DFT results

CrGeO4 (Cm) by r²SCAN+U → total magnetic moment per atom 0.3 μB/atom
F6KV2 (P4/mmm) by r²SCAN+U → theoretical minimum direct band gap 0.22 eV